Calculated properties

| compound | symmetry | case | method | remark | result | measured |
|---|---|---|---|---|---|---|
| BaW4O12 | Im-3m | Mo substituting for W, 1 in 8 | r2SCAN+SOC | - | electronic density of states near the Fermi level (within about 0.4 eV) 0.172 states/eV per atom | - |
| monoclinic CaBa3Te4 | P2/c | neutral barium monovacancy (VBa) (site 2 of 3), 32-atom cell, from the pure elements | SevenNet-l3i5 (machine-learned potential) | - | defect formation enthalpy ΔH_f 4.23 eV | - |
| orthorhombic ZrCa2O4 | Pbam | (010)-oriented surface, 9.8 Å film | HSE06 | - | calculated minimum direct band gap 4.764 eV | - |
| tetragonal yttrium orthovanadate (YVO4) | I41/amd | iridium substitutional on vanadium (Ir_V), 25% Ir | HSE06 | - | calculated largest eigenvalue gap in the neighborhood of the Fermi level 1.939 eV; calculated highest occupied to lowest unoccupied eigenvalue gap 1.939 eV | undoped YVO4 (I41/amd): band gap 3.7 eV (phosphor host, Eu activated) |
| tetragonal Al3Ru4Ti | I4/mmm | neutral aluminum monovacancy (VAl) (site 1 of 2), 32-atom cell | r2SCAN | - | electronic density of states near the Fermi level (within about 0.4 eV) 0.769 states/eV per atom | - |
| A15 PtNb3 | Pm-3n | lead substitutional on niobium (PbNb), 1 in 24 | optB88-vdW | - | substitutional energy 1.75 eV | - |
| tetragonal GaZn3Pt4 | I4/mmm | - | PBEsol | - | volume 14.1 Å³/atom | - |
| ZnSnSb2 | I-42d | - | SG4 | doubtful: the k-points may have missed a band edge, or a crossing of bands | calculated highest occupied to lowest unoccupied eigenvalue gap 0.101 eV | - |
| RuIr4Co3 | P4/mmm | (110) surface, 9.3 Å film | r2SCAN+rVV10 | doubtful: it includes the strain energy of another functional's geometry | surface formation energy 3.21 J m-2 | - |
| Mo3Pt2Cu3 | P-4m2 | Ir substituting for Pt (next to 8 Cu and 4 Mo), 1 in 8 | vdW-DF3-opt1 | - | electronic density of states near the Fermi level (within about 0.4 eV) 0.684 states/eV per atom | - |
| tetragonal Nb2TaC3 | P4/nmm | - | HSE06 | doubtful: it includes the strain energy of another functional's geometry | heat of formation -0.71 eV atom⁻¹ | - |
| orthorhombic HgCu2GeSe2Te2 | Fmm2 | (110)-oriented surface, 11.9 Å film | HSE06 | - | EA 4.64 eV | - |
| hexagonal ZrHfB4 | P6/mmm | (11-20)-oriented surface, 6.3 Å film | BEEF-vdW | - | electronic density of states near the Fermi level (within about 0.2 eV) 0.414 states/eV per atom | - |
| triclinic Al2HgSeTe3 | P1 | neutral tellurium monovacancy (VTe) (site 1 of 3), 35-atom cell, from the pure elements | r2SCAN | - | defect formation enthalpy ΔH_f 2.04 eV | - |
| orthorhombic BiInMg | Pnma | neutral bismuth-on-indium antisite defect (BiIn), 24-atom cell, from the pure elements | r2SCAN | - | defect formation enthalpy ΔH_f 0.64 eV | - |
| tetragonal SnPt8 | I4/mmm | (110)-oriented surface, 11.8 Å film | optB88-vdW | doubtful: it includes the strain energy of another functional's geometry | surface formation energy 2.11 J m-2 | - |
| YLuS3 | Cmcm | - | r2SCAN | - | onset of the high-absorption region (α ≥ 10/μm) 3.072 eV; reflectance (589 nm) 24.31 %; 589 nm refractive index 2.945; 589 nm extinction coefficient 0.032; 193 nm refractive index 2.065; 193 nm extinction coefficient 1.873 | - |
| tetragonal AgMn2Hf3 | P4/mmm | gold substitutional on silver (AuAg), 1 in 4 | PBEsol | - | electronic density of states near the Fermi level (within about 0.4 eV) 0.870 states/eV per atom | - |
| tetragonal Sn2BeMgAs4 | I-4 | - | PBEsol | - | K_0 58 GPa | - |
| tetragonal Ni4Co4Fe | I4/mmm | (001)-oriented surface, 6.9 Å film | rev-vdW-DF2 | - | electronic density of states near the Fermi level (within about 0.2 eV) 1.394 states/eV per atom; spin polarisation near the Fermi level -74.21 %; largest local spin magnetic moment μ_spin 2.957 μ_B | - |
| ferroelectric LiTaO3 | R3c | B substituting for Li, 1 in 8 | HSE06 | - | calculated largest eigenvalue gap in the neighborhood of the Fermi level 4.909 eV; calculated highest occupied to lowest unoccupied eigenvalue gap 0.000 eV | undoped LiTaO3 (R3c): band gap 4.8 eV |
| rhombohedral BiInCs2I6 | R-3 | (10-10)-oriented surface, 10.2 Å film | r2SCAN+D3(BJ) | - | surface formation energy 0.20 J m-2 | - |
| tetragonal UAsTe | P4/nmm | (100)-oriented surface, 6.1 Å film | LDA | - | surface formation energy 1.25 J m-2 | - |
| orthorhombic potassium lead tribromide (KPbBr3) | Cmcm | - | PET-MAD-S 1.6 (machine-learned potential) | - | volume 35.2 Å³/atom | - |
| hexagonal Ni3Ti3Ge2Si | P-62m | (10-10)-oriented surface, 5.3 Å film | HSE06 | - | electron work function 3.64 eV | - |
| 1T-silicon ditelluride | P-3m1 | lead substitutional on silicon (PbSi), 1 in 9 | r2SCAN+D3(BJ) | - | substitutional energy 0.10 eV | - |
| monoclinic zirconium disilicide (ZrSi2) | C2/c | zinc substitutional on silicon (ZnSi) (next to 2 Si and 6 Zr), 1 in 20 | LDA | - | electronic density of states near the Fermi level (within about 0.4 eV) 0.219 states/eV per atom | - |
| monoclinic Al2B5N7 | Cm | neutral boron monovacancy (VB) (site 2 of 3), 42-atom cell, from the pure elements | r2SCAN+rVV10 | doubtful: it includes the strain energy of another functional's geometry | defect formation enthalpy ΔH_f 8.33 eV | - |
| PtAg2 | P-3m1 | (10-11) surface, 11.4 Å film | HISS | - | calculated E_gap 0.00 eV | - |
| monoclinic Cs2TeO2F4 | C2/m | (010)-oriented surface, 12.5 Å film | MS-PBEl | - | ionisation energy 6.02 eV | - |
| orthorhombic Ti2BrI5 | Amm2 | sulfur substitutional on iodine (SI) (site 2 of 3), 1 in 20 | r2SCAN+D3(BJ)-ATM | doubtful: the cells may differ in a second way, such as a distortion that only some of them made, so their differences needn't come from the stated change | net μ_spin per cell 3 μ_B; largest local spin magnetic moment μ_spin 0.884 μ_B | - |
| monoclinic potassium niobate (KNbO3) | Pm | - | r2SCAN | - | calculated largest eigenvalue gap in the neighborhood of the Fermi level 2.011 eV; calculated highest occupied to lowest unoccupied eigenvalue gap 2.011 eV | - |